Calculated properties

r²SCAN gives Sc3Co4P4 (Immm) a density of electronic states at ε_F of 0.37 per eV per atom. r2SCAN+rVV10 gives the 119Sn nuclear gamma resonance (NGR) spectrum of Fr2Sn3Te5 (C2/m) a ⟨δ⟩ relative to CaSnO3 or SnO2 of 3.00 mm/s.